Relaxed structures from a DFT study of Cu on Zn's site at the threading edge (a-type) dislocation in ZnO (P63mc)

They can include metastable forms and reference structures, such as a clean host or a free molecule. Learned potentials proposed many of the starting structures, and made any amorphous part.

The defect in the dipole's cell (CuO340Zn339, net moment 1 μB), relaxed in r2SCAN:
680
Lattice="27.3351 0 0 1.646 28.0585 -0.0001 0 0 10.4225" pbc="T T T"
Zn 9.108 9.183 -0.001
Zn 19.766 11.286 -0.001
Zn 22.878 11.281 0
Zn 21.317 14.087 0.008
Cu 21.303 19.489 0.353
O 9.129 9.233 1.941
O 6.189 9.266 1.934
O 4.569 12 1.944
O 10.748 11.976 1.947
O 19.836 17.045 1.948
O 22.808 17.003 1.944
O 18.603 20.182 1.936
O 24.046 20.152 1.935
O 27.055 20.351 1.949
O 19.635 0.175 1.982
O 23.016 0.197 1.979
O 16.256 0.254 1.98
O 26.45 0.328 1.978
O 12.83 0.442 1.981
O 2.569 0.511 1.98
O 9.401 0.632 1.986
O 6.003 0.656 1.986
O 17.959 2.922 1.977
O 21.326 2.89 1.977
O 24.709 2.941 1.976
O 14.574 3.036 1.978
O 0.8 3.078 1.977
O 11.144 3.243 1.983
O 4.255 3.285 1.984
O 7.7 3.456 1.998
O 19.665 5.638 1.973
O 22.995 5.639 1.972
O 16.332 5.712 1.972
O 26.347 5.72 1.971
O 2.409 5.888 1.971
O 12.967 5.865 1.973
O 9.527 6.15 1.986
O 5.872 6.195 1.987
O 21.326 8.437 1.967
O 18.145 8.492 1.965
O 24.511 8.489 1.965
O 15.013 8.641 1.962
O 27.652 8.643 1.961
O 3.356 8.878 1.95
O 11.971 8.854 1.955
O 19.772 11.302 1.963
O 22.873 11.296 1.963
O 25.945 11.447 1.959
O 16.706 11.459 1.96
O 1.62 11.697 1.954
O 13.695 11.69 1.955
O 7.668 12.123 1.95
O 21.318 14.12 1.961
O 24.361 14.239 1.955
O 18.284 14.265 1.955
O 15.291 14.528 1.955
O 27.351 14.521 1.955
O 3.01 14.777 1.954
O 12.3 14.766 1.954
O 6.094 14.924 1.957
O 9.229 14.92 1.957
O 25.754 17.337 1.957
O 16.883 17.362 1.954
O 1.429 17.573 1.958
O 13.872 17.575 1.957
O 4.515 17.718 1.96
O 10.795 17.716 1.961
O 7.657 17.766 1.962
O 15.571 20.368 1.951
O 2.849 20.476 1.958
O 6.045 20.546 1.963
O 9.258 20.549 1.963
O 12.447 20.485 1.96
O 21.274 22.733 1.988
O 17.779 22.925 1.981
O 24.778 22.878 1.984
O 14.354 23.133 1.972
O 28.236 23.088 1.971
O 4.292 23.225 1.971
O 10.992 23.249 1.972
O 7.647 23.279 1.972
O 19.593 25.528 1.985
O 22.969 25.504 1.984
O 26.407 25.641 1.979
O 16.16 25.713 1.98
O 2.527 25.824 1.976
O 12.733 25.904 1.979
O 5.951 25.96 1.978
O 9.341 25.988 1.979
O 21.36 20.012 2.102
Zn 23.043 21.814 2.546
Zn 19.491 21.893 2.547
Zn 16.241 2.138 2.595
Zn 19.635 2.054 2.596
Zn 23.028 2.078 2.595
Zn 26.452 2.209 2.595
Zn 12.814 2.329 2.595
Zn 2.572 2.396 2.596
Zn 9.378 2.527 2.598
Zn 6.012 2.551 2.598
Zn 17.982 4.794 2.597
Zn 21.33 4.762 2.598
Zn 24.688 4.814 2.596
Zn 14.618 4.91 2.595
Zn 0.745 4.951 2.595
Zn 11.196 5.118 2.598
Zn 4.194 5.159 2.599
Zn 7.695 5.362 2.602
Zn 19.72 7.501 2.603
Zn 22.933 7.503 2.603
Zn 16.533 7.569 2.601
Zn 26.13 7.576 2.6
Zn 1.922 7.707 2.596
Zn 13.414 7.692 2.598
Zn 4.931 7.901 2.594
Zn 10.396 7.874 2.596
Zn 18.187 10.345 2.604
Zn 21.321 10.291 2.606
Zn 24.46 10.342 2.604
Zn 15.117 10.496 2.598
Zn 27.54 10.496 2.598
Zn 3.211 10.727 2.587
Zn 12.11 10.707 2.589
Zn 6.15 11.092 2.603
Zn 9.167 11.065 2.606
Zn 19.752 13.144 2.605
Zn 22.881 13.138 2.605
Zn 16.693 13.309 2.595
Zn 25.956 13.295 2.596
Zn 13.704 13.547 2.59
Zn 1.611 13.553 2.59
Zn 4.6 13.839 2.599
Zn 10.713 13.819 2.599
Zn 7.66 13.959 2.607
Zn 21.31 15.945 2.608
Zn 18.243 16.103 2.596
Zn 24.401 16.073 2.599
Zn 15.293 16.386 2.591
Zn 27.351 16.376 2.594
Zn 3.022 16.627 2.598
Zn 12.284 16.617 2.597
Zn 6.1 16.773 2.603
Zn 9.211 16.768 2.603
Zn 22.81 18.806 2.619
Zn 19.864 18.858 2.622
Zn 17.014 19.223 2.582
Zn 25.627 19.195 2.585
Zn 1.322 19.431 2.591
Zn 13.973 19.433 2.59
Zn 4.464 19.577 2.594
Zn 7.652 19.625 2.597
Zn 10.836 19.574 2.595
Zn 16.022 22.195 2.569
Zn 26.549 22.167 2.564
Zn 2.624 22.333 2.581
Zn 12.649 22.342 2.584
Zn 5.981 22.411 2.589
Zn 9.313 22.414 2.591
Zn 21.277 24.616 2.58
Zn 24.716 24.749 2.583
Zn 17.835 24.799 2.584
Zn 14.402 25.007 2.589
Zn 28.176 24.96 2.587
Zn 4.269 25.099 2.591
Zn 11.018 25.121 2.594
Zn 7.652 25.152 2.594
Zn 19.575 27.416 2.592
Zn 22.975 27.39 2.593
Zn 26.407 27.523 2.593
Zn 16.147 27.599 2.592
Zn 2.529 27.706 2.593
Zn 5.963 27.844 2.595
Zn 12.719 27.789 2.594
Zn 9.342 27.869 2.598
Zn 7.648 8.388 2.78
O 4.913 7.9 4.549
O 19.635 2.071 4.585
O 23.027 2.098 4.583
O 16.242 2.155 4.585
O 26.452 2.234 4.582
O 12.814 2.347 4.587
O 2.572 2.418 4.586
O 9.382 2.53 4.593
O 6.009 2.554 4.593
O 17.983 4.809 4.579
O 21.33 4.778 4.578
O 24.685 4.832 4.577
O 14.62 4.926 4.579
O 0.742 4.97 4.578
O 11.194 5.134 4.587
O 4.199 5.178 4.586
O 7.7 5.323 4.604
O 19.72 7.507 4.571
O 22.931 7.511 4.57
O 16.535 7.572 4.567
O 26.125 7.581 4.566
O 1.915 7.709 4.558
O 13.418 7.692 4.561
O 10.404 7.871 4.554
O 7.638 8.062 4.612
O 18.183 10.342 4.567
O 21.32 10.292 4.57
O 24.462 10.34 4.567
O 15.109 10.486 4.563
O 27.545 10.489 4.563
O 3.218 10.727 4.554
O 12.101 10.703 4.558
O 6.171 11.042 4.55
O 9.143 11.008 4.555
O 19.748 13.139 4.566
O 22.884 13.133 4.566
O 16.68 13.295 4.56
O 25.967 13.284 4.561
O 1.623 13.544 4.559
O 13.69 13.535 4.56
O 4.616 13.818 4.558
O 10.695 13.794 4.56
O 7.659 13.933 4.561
O 21.311 15.935 4.561
O 18.233 16.085 4.555
O 24.407 16.059 4.558
O 15.287 16.374 4.561
O 27.354 16.367 4.563
O 3.03 16.613 4.565
O 12.274 16.601 4.565
O 6.103 16.76 4.566
O 9.206 16.754 4.567
O 19.842 18.821 4.554
O 22.806 18.78 4.552
O 17.013 19.211 4.554
O 25.621 19.188 4.556
O 1.324 19.418 4.566
O 13.969 19.419 4.566
O 4.466 19.569 4.569
O 7.652 19.619 4.571
O 10.834 19.565 4.569
O 19.45 21.91 4.59
O 23.102 21.856 4.596
O 16.007 22.195 4.577
O 26.571 22.171 4.576
O 2.631 22.338 4.576
O 12.644 22.345 4.577
O 5.982 22.417 4.577
O 9.312 22.419 4.577
O 21.276 24.604 4.596
O 17.832 24.818 4.585
O 24.721 24.775 4.585
O 14.401 25.022 4.582
O 28.178 24.982 4.581
O 4.269 25.117 4.581
O 11.017 25.135 4.582
O 7.651 25.166 4.582
O 19.575 27.428 4.59
O 22.974 27.403 4.59
O 26.409 27.549 4.585
O 16.145 27.619 4.586
O 2.529 27.731 4.584
O 12.72 27.804 4.587
O 5.962 27.86 4.586
O 9.341 27.883 4.588
Zn 5.925 6.243 5.148
Zn 19.634 0.189 5.203
Zn 23.014 0.214 5.2
Zn 16.256 0.269 5.199
Zn 26.449 0.352 5.198
Zn 2.571 0.535 5.199
Zn 12.829 0.461 5.198
Zn 9.402 0.641 5.2
Zn 6.002 0.667 5.2
Zn 17.958 2.935 5.2
Zn 21.326 2.905 5.2
Zn 24.709 2.958 5.197
Zn 0.802 3.099 5.194
Zn 14.573 3.052 5.196
Zn 4.261 3.31 5.193
Zn 11.14 3.261 5.193
Zn 7.7 3.438 5.197
Zn 19.663 5.642 5.197
Zn 22.996 5.645 5.196
Zn 16.327 5.715 5.191
Zn 26.353 5.725 5.188
Zn 2.429 5.895 5.17
Zn 12.951 5.868 5.176
Zn 9.486 6.177 5.155
Zn 21.325 8.432 5.205
Zn 18.144 8.483 5.203
Zn 24.511 8.481 5.202
Zn 15.014 8.629 5.198
Zn 27.649 8.631 5.198
Zn 11.979 8.846 5.195
Zn 3.341 8.873 5.192
Zn 6.195 9.225 5.205
Zn 9.108 9.183 5.211
Zn 19.767 11.289 5.211
Zn 22.877 11.283 5.212
Zn 16.696 11.444 5.204
Zn 25.954 11.434 5.205
Zn 1.624 11.688 5.196
Zn 13.688 11.678 5.196
Zn 4.581 11.979 5.196
Zn 10.732 11.952 5.198
Zn 7.667 12.105 5.208
Zn 21.318 14.097 5.215
Zn 18.265 14.242 5.207
Zn 24.378 14.218 5.21
Zn 15.276 14.517 5.195
Zn 27.365 14.511 5.197
Zn 3.023 14.763 5.2
Zn 12.284 14.75 5.201
Zn 6.099 14.916 5.207
Zn 9.223 14.91 5.207
Zn 19.814 16.992 5.223
Zn 22.826 16.959 5.23
Zn 25.764 17.338 5.195
Zn 16.871 17.36 5.192
Zn 1.437 17.565 5.204
Zn 13.862 17.565 5.203
Zn 4.519 17.715 5.208
Zn 10.79 17.712 5.208
Zn 7.656 17.765 5.209
Zn 18.584 20.189 5.212
Zn 24.05 20.157 5.219
Zn 15.567 20.367 5.203
Zn 27.056 20.354 5.206
Zn 2.848 20.482 5.206
Zn 12.446 20.488 5.206
Zn 6.044 20.553 5.207
Zn 9.258 20.555 5.207
Zn 21.28 22.703 5.212
Zn 17.778 22.944 5.197
Zn 24.784 22.901 5.196
Zn 14.357 23.148 5.199
Zn 28.234 23.109 5.198
Zn 4.29 23.243 5.201
Zn 7.647 23.294 5.202
Zn 10.995 23.263 5.202
Zn 19.599 25.532 5.2
Zn 22.963 25.509 5.201
Zn 16.161 25.731 5.199
Zn 26.405 25.663 5.199
Zn 2.526 25.849 5.2
Zn 12.735 25.92 5.2
Zn 5.95 25.979 5.201
Zn 9.342 26.003 5.202
Zn 21.337 19.705 5.327
O 6.189 9.266 7.146
O 19.635 0.175 7.193
O 23.016 0.198 7.191
O 16.256 0.255 7.192
O 26.45 0.328 7.189
O 12.829 0.442 7.192
O 2.57 0.51 7.191
O 9.401 0.632 7.197
O 6.003 0.656 7.197
O 17.959 2.922 7.188
O 21.326 2.891 7.188
O 24.709 2.941 7.187
O 14.574 3.037 7.189
O 0.8 3.078 7.188
O 11.144 3.243 7.195
O 4.255 3.285 7.195
O 7.7 3.456 7.21
O 19.665 5.638 7.184
O 22.995 5.64 7.183
O 16.332 5.713 7.183
O 26.347 5.72 7.182
O 2.408 5.888 7.182
O 12.967 5.865 7.184
O 9.527 6.15 7.198
O 5.872 6.195 7.198
O 21.326 8.439 7.178
O 18.146 8.493 7.177
O 24.511 8.49 7.176
O 15.013 8.642 7.173
O 27.652 8.644 7.172
O 3.356 8.877 7.162
O 11.971 8.854 7.166
O 9.129 9.233 7.152
O 19.772 11.305 7.174
O 22.873 11.299 7.174
O 25.945 11.45 7.171
O 16.706 11.46 7.171
O 1.62 11.697 7.165
O 13.695 11.689 7.167
O 4.569 11.999 7.155
O 10.748 11.976 7.159
O 7.668 12.123 7.162
O 21.318 14.126 7.168
O 24.359 14.246 7.169
O 18.284 14.268 7.168
O 15.291 14.527 7.166
O 27.351 14.521 7.167
O 3.01 14.776 7.165
O 12.299 14.765 7.166
O 6.094 14.924 7.168
O 9.229 14.919 7.169
O 22.802 17.027 7.175
O 19.836 17.059 7.169
O 25.756 17.338 7.163
O 16.879 17.361 7.162
O 1.43 17.572 7.169
O 13.87 17.574 7.169
O 4.515 17.718 7.172
O 10.794 17.716 7.172
O 7.657 17.766 7.173
O 21.339 20.022 7.162
O 18.577 20.193 7.168
O 24.056 20.161 7.173
O 27.053 20.348 7.169
O 15.566 20.366 7.168
O 2.849 20.476 7.172
O 6.045 20.546 7.175
O 9.258 20.549 7.176
O 12.444 20.485 7.172
O 21.277 22.747 7.209
O 17.779 22.931 7.184
O 24.783 22.886 7.182
O 14.355 23.133 7.183
O 28.236 23.088 7.181
O 4.292 23.225 7.182
O 10.993 23.249 7.183
O 7.647 23.279 7.183
O 19.594 25.531 7.196
O 22.969 25.506 7.196
O 26.408 25.642 7.189
O 16.16 25.714 7.19
O 2.527 25.824 7.187
O 12.734 25.904 7.19
O 5.951 25.96 7.189
O 9.342 25.988 7.19
Zn 16.241 2.139 7.806
Zn 19.635 2.054 7.808
Zn 23.028 2.079 7.807
Zn 26.452 2.21 7.806
Zn 12.814 2.329 7.806
Zn 2.572 2.396 7.807
Zn 9.378 2.527 7.809
Zn 6.012 2.551 7.809
Zn 17.982 4.795 7.808
Zn 21.33 4.763 7.809
Zn 24.688 4.815 7.808
Zn 14.618 4.911 7.806
Zn 0.745 4.951 7.806
Zn 11.196 5.119 7.809
Zn 4.194 5.159 7.81
Zn 7.695 5.362 7.814
Zn 19.72 7.502 7.814
Zn 22.933 7.504 7.814
Zn 16.533 7.569 7.812
Zn 26.129 7.576 7.811
Zn 1.922 7.708 7.807
Zn 13.415 7.692 7.809
Zn 4.931 7.901 7.806
Zn 10.396 7.874 7.808
Zn 18.188 10.347 7.815
Zn 21.321 10.293 7.817
Zn 24.459 10.343 7.815
Zn 15.117 10.496 7.809
Zn 27.539 10.497 7.809
Zn 3.211 10.727 7.799
Zn 12.11 10.706 7.801
Zn 6.15 11.092 7.814
Zn 9.167 11.065 7.817
Zn 19.754 13.148 7.815
Zn 22.879 13.142 7.815
Zn 16.694 13.311 7.807
Zn 25.953 13.299 7.808
Zn 13.703 13.546 7.801
Zn 1.61 13.552 7.801
Zn 4.6 13.839 7.81
Zn 10.713 13.818 7.811
Zn 7.66 13.959 7.818
Zn 21.307 15.952 7.818
Zn 18.245 16.111 7.803
Zn 24.396 16.085 7.806
Zn 15.291 16.384 7.801
Zn 27.35 16.376 7.804
Zn 3.022 16.626 7.809
Zn 12.283 16.616 7.808
Zn 6.1 16.773 7.814
Zn 9.21 16.768 7.814
Zn 19.898 18.897 7.797
Zn 22.745 18.856 7.806
Zn 17.005 19.214 7.805
Zn 25.626 19.187 7.81
Zn 1.323 19.43 7.805
Zn 13.968 19.432 7.804
Zn 4.464 19.577 7.807
Zn 7.652 19.625 7.809
Zn 10.834 19.574 7.808
Zn 23.055 21.835 7.75
Zn 19.489 21.898 7.756
Zn 16.026 22.193 7.779
Zn 26.547 22.167 7.775
Zn 2.624 22.333 7.793
Zn 12.65 22.343 7.795
Zn 5.981 22.412 7.801
Zn 9.313 22.414 7.802
Zn 21.277 24.627 7.81
Zn 17.835 24.801 7.798
Zn 24.718 24.752 7.798
Zn 14.403 25.007 7.8
Zn 28.176 24.959 7.799
Zn 4.269 25.099 7.802
Zn 11.018 25.122 7.805
Zn 7.652 25.152 7.806
Zn 19.574 27.418 7.805
Zn 22.975 27.392 7.806
Zn 26.408 27.524 7.804
Zn 16.146 27.599 7.803
Zn 2.529 27.706 7.804
Zn 5.963 27.844 7.806
Zn 12.72 27.789 7.805
Zn 9.342 27.869 7.809
Zn 7.648 8.388 7.991
O 19.909 18.816 9.736
O 19.635 2.069 9.796
O 23.027 2.097 9.795
O 16.242 2.154 9.796
O 26.452 2.236 9.793
O 12.813 2.348 9.798
O 2.572 2.418 9.797
O 9.382 2.53 9.804
O 6.009 2.553 9.804
O 17.983 4.808 9.79
O 21.33 4.777 9.79
O 24.686 4.832 9.789
O 14.62 4.925 9.79
O 0.743 4.971 9.789
O 11.194 5.134 9.798
O 4.199 5.178 9.798
O 7.7 5.323 9.816
O 19.72 7.507 9.782
O 22.931 7.511 9.781
O 16.535 7.571 9.778
O 26.125 7.581 9.777
O 1.915 7.71 9.769
O 13.418 7.691 9.772
O 4.912 7.901 9.76
O 10.404 7.872 9.766
O 7.637 8.062 9.824
O 18.182 10.341 9.778
O 21.32 10.291 9.781
O 24.463 10.339 9.778
O 15.109 10.486 9.775
O 27.545 10.49 9.774
O 3.217 10.728 9.766
O 12.101 10.703 9.769
O 6.17 11.043 9.762
O 9.143 11.008 9.767
O 19.747 13.135 9.776
O 22.885 13.13 9.776
O 16.679 13.295 9.772
O 25.966 13.287 9.772
O 1.621 13.546 9.771
O 13.69 13.536 9.772
O 4.615 13.819 9.769
O 10.696 13.794 9.771
O 7.659 13.934 9.772
O 21.308 15.919 9.771
O 18.231 16.084 9.764
O 24.403 16.064 9.766
O 15.291 16.376 9.772
O 27.345 16.371 9.774
O 3.026 16.614 9.776
O 12.276 16.602 9.776
O 6.102 16.761 9.778
O 9.206 16.755 9.778
O 22.704 18.793 9.752
O 17.055 19.21 9.778
O 25.561 19.189 9.781
O 1.3 19.418 9.78
O 13.986 19.419 9.78
O 4.458 19.57 9.782
O 7.651 19.62 9.783
O 10.839 19.566 9.782
O 19.432 21.937 9.789
O 23.131 21.903 9.789
O 16.008 22.196 9.787
O 26.571 22.174 9.786
O 2.63 22.336 9.787
O 12.644 22.344 9.788
O 5.981 22.416 9.788
O 9.312 22.418 9.789
O 21.276 24.593 9.818
O 17.828 24.823 9.798
O 24.727 24.784 9.798
O 14.401 25.022 9.794
O 28.18 24.981 9.792
O 4.269 25.115 9.792
O 11.017 25.134 9.794
O 7.651 25.165 9.793
O 19.575 27.425 9.802
O 22.973 27.401 9.802
O 16.144 27.62 9.797
O 26.41 27.552 9.796
O 2.53 27.731 9.795
O 12.719 27.804 9.798
O 5.962 27.86 9.797
O 9.341 27.882 9.799
Zn 19.634 0.186 10.414
Zn 23.013 0.211 10.411
Zn 16.257 0.267 10.41
Zn 26.451 0.354 10.41
Zn 2.571 0.535 10.41
Zn 12.828 0.461 10.41
Zn 9.401 0.641 10.411
Zn 6.002 0.667 10.412
Zn 17.958 2.935 10.411
Zn 21.325 2.904 10.412
Zn 24.708 2.957 10.408
Zn 0.803 3.1 10.406
Zn 14.573 3.051 10.407
Zn 4.261 3.31 10.404
Zn 11.14 3.262 10.405
Zn 7.7 3.439 10.408
Zn 19.663 5.641 10.408
Zn 22.996 5.645 10.407
Zn 16.327 5.714 10.402
Zn 26.353 5.725 10.399
Zn 2.429 5.896 10.382
Zn 12.951 5.868 10.387
Zn 5.925 6.243 10.359
Zn 9.486 6.177 10.366
Zn 21.325 8.431 10.416
Zn 18.144 8.482 10.414
Zn 24.511 8.481 10.414
Zn 15.014 8.628 10.41
Zn 27.649 8.632 10.409
Zn 11.979 8.846 10.406
Zn 3.341 8.874 10.404
Zn 6.195 9.225 10.416
Zn 16.695 11.444 10.414
Zn 25.954 11.435 10.415
Zn 1.623 11.689 10.407
Zn 13.688 11.678 10.408
Zn 4.581 11.98 10.408
Zn 10.732 11.953 10.41
Zn 7.667 12.105 10.419
Zn 18.265 14.24 10.416
Zn 24.375 14.221 10.419
Zn 15.277 14.518 10.406
Zn 27.363 14.514 10.408
Zn 3.022 14.764 10.412
Zn 12.284 14.751 10.412
Zn 6.098 14.916 10.418
Zn 9.223 14.911 10.419
Zn 19.813 16.984 10.418
Zn 22.819 16.959 10.416
Zn 25.757 17.34 10.414
Zn 16.873 17.358 10.409
Zn 1.433 17.565 10.416
Zn 13.864 17.565 10.415
Zn 4.516 17.715 10.419
Zn 10.791 17.712 10.42
Zn 7.656 17.764 10.421
Zn 18.649 20.194 10.393
Zn 23.964 20.173 10.397
Zn 27.019 20.348 10.409
Zn 15.593 20.363 10.41
Zn 2.833 20.478 10.415
Zn 12.457 20.485 10.416
Zn 6.04 20.551 10.417
Zn 9.261 20.554 10.418
Zn 21.287 22.656 10.403
Zn 17.776 22.947 10.412
Zn 24.79 22.909 10.416
Zn 14.358 23.146 10.409
Zn 28.233 23.106 10.41
Zn 4.289 23.24 10.412
Zn 7.647 23.293 10.414
Zn 10.995 23.261 10.413
Zn 19.602 25.524 10.411
Zn 22.961 25.501 10.411
Zn 16.159 25.733 10.411
Zn 26.409 25.667 10.411
Zn 2.527 25.849 10.411
Zn 12.734 25.919 10.411
Zn 5.95 25.978 10.412
Zn 9.342 26.002 10.413
